Computed values

InGaZnO₄ quenched into the amorphous state at 270 K ps⁻¹, In atom (neighbours O at 2.09, 2.12, 2.20, 2.20, 2.27 and 2.29 Å; nearest metal Ga at 3.05 Å; 3.47 Å from the defect) at an O vacancy holding one H (charge 0; as H on metal; the missing O was bonded to 1 In, 1 Ga and 2 Zn; nearest metals Ga at 1.9 Å, Zn at 2.4 Å, Zn at 2.5 Å, In at 2.9 Å and Ga at 3.4 Å) by r2SCAN (remark: not checked against measurements; a learned potential made the glass; this method's Ga and In couplings were 30 to 70% too small in two measured radicals; the isotropic part lacks core polarization; this form is never the stable one in HSE06) => isotropic hyperfine parameter a for In-115 77.1 MHz, smallest-magnitude principal value of the ¹¹⁵In hyperfine tensor 72.6 MHz, ¹¹⁵In HFCC (intermediate-magnitude principal component) 73.0 MHz, principal ¹¹⁵In hyperfine coupling constant of greatest magnitude 85.6 MHz
amorphous In-Ga oxide (In:Ga = 1:1), O atom (bonded to 3 In and 1 Ga; 2.99 Å from the defect) at an O vacancy holding two H (charge 0; as two H on metals; the missing O was bonded to 1 In and 2 Ga; nearest metals Ga at 1.9 Å, Ga at 2.0 Å, In at 2.2 Å, In at 3.2 Å and Ga at 3.2 Å) by r2SCAN (remark: not checked against measurements; a learned potential made the glass; with the core hole its sign may differ) => initial-state O 1s core-level binding energy shift relative to the O average in the defect-free film 0.43 eV, initial-state contribution to the O 1s binding energy shift, referenced to the same atom with no defect present -0.14 eV
Si(001)-(2×1):Cl surface, apart from the reacting sites, reaction Cl* + H* → HCl(g) (recombinative desorption) at the two atoms of one dimer (Ge-Cl and Ge-H), periodic surface cell, 2.36 nm² by r2SCAN+rVV10 (remark: not checked against measurements) => reaction energy ΔE_r to the isolated products 2.11 eV, ΔE_r to the adsorbed product state, prior to desorption 1.65 eV, desorption energy of the gaseous product 0.46 eV
CHCHCHCHC_ads → CHCHCHC_ads + CH_ads step on the Ru/Si-terminated surface of CsCl-type RuSi(110) by harmonic transition-state theory on RPBE//rev-vdW-DF2 (remark: a lower minimum than the products' lies just after the saddle) => log10 k_b (s⁻¹ per site, unit coverages) at 300 °C 10.9
interstitial H in amorphous In-Ga-Zn oxide (In:Ga:Zn = 3:2:1), 174-atom sample no. 3, Fermi level at the conduction band minimum, against ½H2 by HSE06 (remark: a learned potential made the glass; not checked against measurements; includes a lasting rearrangement of the glass) => formation energy of a hydroxyl with two nearby trapped electrons at the most stable site in charge state -1 0.63 eV
the reaction Ru(EtCp)(dmpd)* → Ru(dmpd)* + (EtCp)* on Ru(0001) precovered with 10.1 H per nm², 1.59 nm² cell, dmpd: 2,4-dimethylpentadienyl by rev-vdW-DF2 (remark: this method missed its lab check on clean surfaces' barriers; the layer rearranges into a higher form than its reference, and a lower one may exist; the search may have missed a lower arrangement of the layer; DFT didn't follow the whole path; the saddle is mainly another motion than the bond's breaking) => intrinsic activation energy of the surface step, from the adsorbed reactant 1.54 eV
gas-phase reaction Ta(CH2Ph)Cl4 → TaCl4 + CH2Ph by a collision-limit estimate on ωB97M-V//PBE0-D3(BJ) (remark: not checked against measurements) => upper-limit estimate of log10(k_∞ / s⁻¹) at T = 200 °C -0.1, upper-limit estimate of log10(k_∞ / s⁻¹) at T = 300 °C 3.4, upper-limit estimate of log10(k_∞ / s⁻¹) at T = 400 °C 5.9
amorphous SiO₂ film surface with an areal OH density of 4.1/nm², reaction O-H* + RuCp2 → O-Ru(C5H5)* + CpH (RuCp2 = bis(cyclopentadienyl)ruthenium) at a full inhibitor layer of bis(dimethylamino)dimethylsilane (bound by SiMe2(NMe2)2 + H* → SiC4H12N* + C2H7N; 2.1 per nm²), simulation cell cross-section 1.45 nm² by r2SCAN+rVV10 (remark: an unconfirmed saddle; one patch of a glass that a learned potential made; the slab has a lower form) => q_Bader of the reacting O atom at the transition state -1.54 e, q_Bader of the reacting H atom at the transition state 0.29 e, q_Bader of the reacting Ru atom at the transition state 0.79 e, q_Bader of the reacting C atom at the transition state -0.13 e
polar orthorhombic (Pca21) HfO2 with C on 3.12% of the cation sites, stress-free, one quasi-random Hf31CO64 cell, uniform polarization reversal with oxygen crossing the cation planes, through Pbcm by r2SCAN+rVV10 => transition-state volume per cation 32.62 Å^3, computed electronic band gap (at the transition state) 3.75 eV
CH₃-precovered Mo(110) (7.1 CH₃ per nm²) with adsorbed CH₂, cell cross-section 1.12 nm^2 by rev-vdW-DF2 (remark: this method missed its lab check on clean surfaces; the layer rearranges into a higher form than its reference, and a lower one may exist) => E_f (vs. CH₄(g), H₂(g)) 0.77 eV, shift in adsorption energy vs. the clean surface (positive if weaker) 0.53 eV
CuCl₂ (001), ligand transfer Cl* + Zn(C2H5)2 → C2H5* + ZnCl(C2H5), which hands C2H5 to a top Cu atom (originally bonded to 4 Cl), 1.67 nm^2 surface supercell by r2SCAN+rVV10 (remark: a lower magnetic state may exist) => C-Cu separation at the saddle point (bond formed in the reaction) 2.40 Å, Zn-Cl separation at the saddle point (bond formed in the reaction) 2.42 Å, r(Zn-C) at the TS, bond broken 2.14 Å, Cl-Cu distance at the transition state, a bond that the reaction breaks, shorter of two 2.25 Å, Cl-Cu distance at the transition state, a bond that the reaction breaks, longer of two 2.40 Å, lower bound on the magnitude of the transition-state imaginary frequency 52 cm⁻¹
amorphous mixed oxide of indium, gallium and zinc in the atomic proportions 1:1:4, O atom (bonded to 1 Ga and 3 Zn; 2.70 Å from the defect) at an O vacancy (charge 0; the missing O was bonded to 1 In, 1 Ga and 2 Zn; nearest metals Ga at 1.6 Å, Zn at 1.7 Å, In at 2.4 Å, Zn at 2.6 Å and Zn at 3.3 Å) by HSE06 on r2SCAN geometries (remark: such values missed their lab check; a learned potential made the glass) => ¹⁷O C_Q -1.84 MHz
the gas-phase dissociative electron attachment e⁻ + Si2Me6 → SiMe2(SiMe3)⁻ + CH3 by CCSD(T)//ωB97X-D3(BJ) (remark: not checked against measurements) => thermodynamic threshold (T = 0 K) 2.55 eV
Co(CH₂CHCH₂)(CO)₂ + HCl → CoH(CH₂CHCH₂)Cl(CO)₂ (gas phase, oxidative addition) by r2SCAN-D4//ωB97X-D3(BJ) (remark: the same calculation in ωB97M-V missed its lab check on transition metals' reaction enthalpies; a species has a lower, rearranged form; the path may end in a higher isomer of the product) => ΔH_rxn at 298 K -42.0 kJ/mol
β-Si3N4 (P63/m), P on Si's site, net spin 1 μB at charge -2 and 0 μB at charge -3 by DD-r2SCAN (remark: it has rearranged away from the named sites; one charge is never the lowest (negative U); such barriers missed their lab check, and real ones can be far lower) => classical activation energy for electron capture at charge -2, from the CC diagram 0.02 eV, Marcus barrier for electron capture in charge state -2 0.01 eV
Mo at the Σ11 (113)[11̄0] symmetric tilt grain boundary of fcc Cu, 0.85 nm² per solute atom by r2SCAN (remark: only its sign was checked against measurements) => Rice-Wang change in work of separation per solute atom, solute at its most stable site on either fracture surface (negative if embrittling) -0.02 eV, areal change in separation energy caused by the solute, for the most favorable site on either fracture surface 0.00 J/m^2
MgO(111) (hydroxylated, bridging OH: 13.1 nm⁻²), surface O atom (bonded to H and 3 Mg, and to O of the adsorbate; donating 2 H bonds to O; 0.2 Å above the adsorbate-free surface's top heavy atom) beside adsorbed atomic O, 1.09 nm⁻² coverage by r2SCAN on r2SCAN+rVV10 geometries (remark: at best metastable, as a reacted form is lower; less sure, as electrons probably drifted into a level that the hole pulls down) => QTAIM charge of O in the presence of the core hole, including the hole's charge -0.65 e
the gas-phase reaction Al(C2H5)2(hfac) → AlH(C2H5)(hfac) + C2H4, hfac: hexafluoroacetylacetonate by CCSD(T)//PBE0-D3(BJ) (remark: not checked against measurements) => enthalpy of reaction at 298 K 120.1 kJ/mol
an isolated pair of neutral Al and Ca atoms, lowest electronic state found, classical scattering by the repulsive part of the potential, by centre-of-mass energy by scalar-relativistic CCSD(T) (remark: not checked against measurements; less sure, as one determinant describes the pair poorly) => cross section for momentum transfer at an energy of 3000 eV 0.325 Å²
arsenic–tellurium neutral-atom pair in isolation, lowest electronic state found, relative to the separated-atom limit by scalar-relativistic PBE0 (remark: not checked against measurements) => two-body interaction energy at 0.8 Å separation 510.6 eV, two-body interaction energy at 0.9 Å separation 312.5 eV, two-body interaction energy at 1 Å separation 195.7 eV, two-body interaction energy at 1.1 Å separation 126.1 eV, two-body interaction energy at 1.2 Å separation 82.81 eV, two-body interaction energy at 1.3 Å separation 54.71 eV
corundum (Al₂O₃), Hᵢ–Oᵢ pair, charge -1, atom: O with 4 Al at 1.82 to 1.99 Å and 3 O at 2.08 to 2.23 Å, part of the defect by HSE06 ΔSCF on r2SCAN geometries (remark: such values missed their lab check) => ΔE_B(O 1s) relative to the perfect crystal -1.88 eV
gas-phase dissociative ionization e⁻ + GaMe2(OH2) → GaMe(OH2)⁺ + CH3 + 2 e⁻ by PBE0-D3(BJ)//ωB97X-D3(BJ) (remark: not checked against measurements) => thermodynamic threshold (T = 0 K) 8.40 eV
gaseous PdOF, name: fluorooxopalladium by PBE0-D3(BJ)//ωB97X-D3(BJ) (remark: not checked against measurements) => first vertical ionization energy 11.12 eV, first adiabatic ionization energy 11.01 eV, E(neutral) − E(anion) with both at the neutral equilibrium geometry 2.84 eV, adiabatic electron affinity (EA_a) 2.90 eV, vertical detachment energy (VDE) of the anion 3.00 eV
gas-phase CuI···Si₂H₆ adduct formed prior to ligand exchange to CuH and SiH₃SiH₂I, multiplicity = 1 by PW6B95-D3(BJ)//ωB97X-D3(BJ) (remark: not checked against measurements) => ΔH_298 with respect to the isolated reactants -93.3 kJ/mol
Al₀.₇₅Sc₀.₂₅N (wurtzite), Zn content 4.17% and Hf content 4.17% of cation sites, relaxed lattice parameters and positions (zero stress), one Al₃₂Sc₁₂Hf₂Zn₂N₄₈ SQS, no configurational averaging by r2SCAN+rVV10 => open-circuit longitudinal sound velocity along the c axis 8.51 km/s
polar orthorhombic (Pca21) ZrO2 with Y on 6.25% of the cation sites, Ga on 6.25% of the cation sites and compensating vacancies on 3.12% of the O sites, stress-free, one quasi-random Zr28Y2Ga2O62 cell, single domain, axis 1 the long one and 3 along the polarization as counted from fluorite by r2SCAN (remark: not checked against measurements; the polar phase is strongly distorted) => elastic stiffness C11 302 GPa, elastic stiffness C22 379 GPa, elastic stiffness C33 374 GPa, elastic stiffness C23 127 GPa, elastic stiffness C13 103 GPa, elastic stiffness C12 126 GPa
interstitial In impurity in hydrogenated silicon carbonitride dielectric (amorphous SiCN:H, [H] = 39 at.%), total cell charge 0, mean over cells of the lowest-energy site by r2SCAN (remark: this method missed its lab check; the glass is a bond-switching model) => separation of the indium atom from its closest neighbor 2.48 Å
fully OH-covered Si-face 4H-SiC(0001) surface (one OH on each surface Si), band of the antisymmetric deformation of CH3 bonded to Si (6 modes per cell) at the reacting site after the step O-H* + SiMe3(NMe2) → O-SiMe3* + HNMe2, supercell cross-section 1.0 nm² by rev-vdW-DF2 (remark: not checked against measurements; an idealized termination; the product may have lower forms) => I_IR per cell (E ⊥ surface) 6.8 km/mol
a free-standing (112) film of 8 cation layers cut from tetragonal (P42/nmc) Hf0.5Zr0.5O2, indexed on a 3.6 × 3.6 × 5.2 Å cell, Hf and Zr in alternate planes, with 3 H2O taken up on each face per 37 Å² cell by r2SCAN+rVV10 (remark: the same calculation in HSE06 missed its lab check; it may have no barrier to the lower form; some molecules are loosely bound and turn easily; sensitive to the arrangement of H; only metastable; the k-mesh can miss a band edge) => ionisation energy I from bulk E_v (mean of top and bottom faces) 7.20 eV
an O vacancy with 2 N in place of 2 O beside it near the interface of amorphous Al2O3 on amorphous InGaZn4O7, 0.2 Å into the amorphous Al2O3 from interface 1 by HISS (remark: one site in one model; includes a wider rearrangement of the stack; the same calculation in HSE06 missed its lab check) => E(+4/+3) − E_V, with E_V of amorphous InGaZn₄O₇ 1.33 eV, E(+3/+2) − E_V, with E_V of amorphous InGaZn₄O₇ 2.28 eV
Nb2N (P-31m), H trapped at a vacancy of Nb by PBEsol on rescaled r2SCAN geometries (remark: not checked against measurements) => base-10 logarithm of the number of vacancies per host atom needed to bind half of the hydrogen atoms at 100 °C -4.4, base-10 logarithm of the number of vacancies per host atom needed to bind half of the hydrogen atoms at 400 °C -2.6, base-10 logarithm of the number of vacancies per host atom needed to bind half of the hydrogen atoms at 800 °C -1.7
Ge-Si bond oxidation in an aqueous medium with H₂O₂ as the oxidizing agent (SiGe represented by a Ge(GeH₃)₂(OH)-SiH₃ cluster), stepwise oxidation mechanism, 3 additional explicit waters, etchant concentration 1 mol/L by ωB97M-V/C-PCM//B3LYP-D4 (remark: this method missed its lab check; ωB97M-V's barriers for Ge and SiGe are far above those from measured etch rates) => Gibbs free energy of activation ΔG‡ at 25 °C for the greatest climb from the reactants or any previously reached minimum 92.8 kJ/mol, log10 of the pseudo-first-order Eyring rate constant per bond in s⁻¹ at 25 °C and 1 mol/L etchant -3.5